DFT results

Compound & Space group & Functional & Remark & Hole eff. mass (directional harmonic avg.) [m0] \\
\hline
HfSi$_2$O$_6$ & C222, #21 & vdW-DF-cx & doubtful & 1.918 \\